B3LYP-D4/C-PCM with no outer waters gives aqueous [AsO2(OH)]²⁻ (trigonal pyramidal, singlet) an As–O(oxido) bond length of 1.741 Å and an As–OH bond length of 1.961 Å.

B3LYP-D4/C-PCM with no outer waters predicts that the [AsO4]³⁻ anion in water (tetrahedral, spin multiplicity 1) has an As–O(oxido) bond length of 1.715 Å.